Si: silicon with 1 B and 3 N added, and 3 Si removed, structure 4c43e3 | PBEsol | E$_{rel}$ (start = 0): 0.13 eV
SiO2: α-quartz with 1 Ge and 3 O added, and 1 Si removed, structure 1e424e | PBEsol | E$_{rel}$ (start = 0): -1.99 eV
SiC: 4H-SiC with 1 C and 2 N added, structure f96e6e | r2SCAN | E$_{rel}$ (start = 0): -2.56 eV
HfO2: monoclinic HfO2 with 1 Si added, and 1 Hf and 2 O removed, in charge state +2, structure 54ad15 | PBEsol | E$_{rel}$ (start = 0): 0.03 eV
WSe2: monolayer WSe2 with 1 Au, 1 F and 2 W added, and 3 Se removed, structure c1a727 | PBEsol | E$_{rel}$ (start = 0): -0.55 eV
GaN: GaN with 1 In, 2 N and 1 Si added, and 2 Ga removed, in charge state +1, structure f5cd1e | PBEsol | E$_{rel}$ (start = 0): -0.49 eV
Al2O3: α-Al2O3 with 1 O and 4 H added, in charge state +2, structure 5a8e58 | r2SCAN | E$_{rel}$ (start = 0): -1.63 eV
MoS2: monolayer MoS2 with 4 O added, structure f151ca | PBEsol | E$_{rel}$ (start = 0): -4.83 eV
InP: InP with 2 N added, and 2 In and 1 P removed, structure c5a372 | r2SCAN | E$_{rel}$ (start = 0): -2.04 eV
Ge: germanium with 1 B, 1 C and 1 H added, and 2 Ge removed, structure 2be6c8 | PBEsol | E$_{rel}$ (start = 0): 0.70 eV
ZrO2: monoclinic ZrO2 with 1 N, 1 Ti and 1 H added, and 1 Zr removed, in charge state −2, structure 2e080a | PBEsol | E$_{rel}$ (start = 0): -2.57 eV
Ru: the Ru(0001) surface with 3 C and 1 O added, structure 9dfb0c | r2SCAN | E$_{rel}$ (start = 0): -0.40 eV